Computed values

1. monoclinic Sr2CPNIBr (Pm), constrained to the Ba2CPNIBr lattice: vdW-DF-C09 (remark: doubtful) harmonic mean of the directional hole effective masses 2.012 m_e
2. monoclinic carbon tetrabromide, under 8 GPa pressure: r²SCAN+rVV10 harmonic mean of the directional hole effective masses 0.939 m_e
3. monoclinic HfZrSn2S8 (C2/m), (001)-plane biaxial strain: +2.4%: r2SCAN (remark: doubtful) harmonic mean of the directional hole effective masses 0.467 m_e
4. tetragonal Mg3Cd2ZnSe6 (P-4m2): r2SCAN harmonic mean of the directional hole effective masses 0.433 m_e
5. KCaHgSb (P-43m): LDA harmonic mean of the directional hole effective masses 0.271 m_e
6. monoclinic barium orthosilicate (Ba2SiO4) (P2_1/m), -3.6% equibiaxial strain in (100), other strain components zero: HSE06 (remark: doubtful) harmonic mean of the directional hole effective masses 4.456 m_e
7. Sr2SnGeO6 (C2/m): PBEsol (remark: doubtful) harmonic mean of the directional hole effective masses 1.444 m_e
8. CaLiSeF (P4/nmm): r²SCAN-L (remark: doubtful) harmonic mean of the directional hole effective masses 0.853 m_e
9. trigonal AlPGeS (P3m1), constrained to the AlPSiS lattice: LDA+SOC harmonic mean of the directional hole effective masses 0.453 m_e
10. PbGe2Cl6 (C2/m), -2% uniaxial strain along [100]: rev-vdW-DF2 harmonic mean of the directional hole effective masses 2.930 m_e
11. SrPtS2O (Cmcm): r²SCAN+rVV10 harmonic mean of the directional hole effective masses 1.970 m_e
12. orthorhombic Pb4SSe2Te (Cmme): r2SCAN (remark: doubtful) harmonic mean of the directional hole effective masses 0.134 m_e
13. tetragonal Cs2ScI5 (P4/mmm), +1.5% strain applied along the [001] axis: LDA (remark: doubtful) harmonic mean of the directional hole effective masses 0.919 m_e
14. triclinic C7H9NO2S (P1), under 3 GPa pressure: HSE06+D3 (remark: doubtful) harmonic mean of the directional hole effective masses 2.155 m_e
15. Mg2CdZnSe4 (I-42m): r2SCAN harmonic mean of the directional hole effective masses 0.407 m_e
16. monoclinic C18H8N4O2 (C2/m), under 1 GPa pressure: r2SCAN harmonic mean of the directional hole effective masses 1.806 m_e
17. trigonal KHgTlCl6 (P312): TASK (remark: doubtful) harmonic mean of the directional hole effective masses 4.315 m_e
18. monoclinic bismuth bromide (BiBr3) (P2_1/c), +1% strain applied along the [010] axis: r²SCAN+D3(BJ) (remark: doubtful) harmonic mean of the directional hole effective masses 2.469 m_e
19. orthorhombic MgHgTe2 (Pmn2_1), ε = +1.5% along [010], all other strain components zero: PBEsol+D3 harmonic mean of the directional hole effective masses 0.180 m_e
20. pyrochlore calcium pyrotantalate, ε = +1.6% along [111], all other strain components zero: PBEsol harmonic mean of the directional hole effective masses 1.605 m_e, energy relative to the unstrained structure 2.790 meV per atom, uniaxial stress (tension positive) 4.736 GPa
21. trigonal ZnBeSeTe (P3m1): r2SCAN harmonic mean of the directional hole effective masses 0.345 m_e
22. In2Si2O7 (C2/m), at 3 GPa: LDA (remark: doubtful) harmonic mean of the directional hole effective masses 2.127 m_e
23. orthorhombic Ge2SSe (Pmn2_1): MS2 harmonic mean of the directional hole effective masses 0.357 m_e
24. monoclinic C6F4Cl2 (P2_1/c): HSE06+D3(BJ) (remark: doubtful) harmonic mean of the directional hole effective masses 5.092 m_e
25. KO (P63/mmc): GLLB-SC (remark: doubtful) harmonic mean of the directional hole effective masses 2.996 m_e
26. monoclinic MgSn2O3 (C2/m), (001)-plane biaxial strain: -1%: rev-vdW-DF2 harmonic mean of the directional hole effective masses 1.127 m_e, energy relative to the unstrained structure 1.757 meV per atom, average in-plane stress (tensile positive) -1.397 GPa
27. monoclinic cesium uranyl chloride (Cs2UO2Cl4) (C2/m), (001)-plane biaxial strain: +2.25%: MGGAC (remark: doubtful) harmonic mean of the directional hole effective masses 5.610 m_e
28. trigonal CrInO4 (P-3m1), constrained to the MoInO4 lattice: r2SCAN harmonic mean of the directional hole effective masses 3.263 m_e
29. hexagonal ScGa3C3 (P6_3/mmc): r²SCAN+rVV10 harmonic mean of the directional hole effective masses 0.365 m_e
30. triclinic C2F6Hg2O6S2 (P-1): rVV10 (remark: doubtful) harmonic mean of the directional hole effective masses 4.376 m_e
31. CCl2F3I (Cmce), +2.4% uniaxial strain along [001]: rVV10 harmonic mean of the directional hole effective masses 1.298 m_e, energy relative to the unstrained structure 0.517 meV per atom, uniaxial stress (tension positive) 0.370 GPa
32. tetragonal InGaSe2 (P4_2/m): PBEsol harmonic mean of the directional hole effective masses 0.716 m_e, elastic stiffness c11 21.32 GPa, elastic stiffness c12 5.43 GPa, elastic stiffness c13 6.31 GPa, elastic stiffness c33 37.54 GPa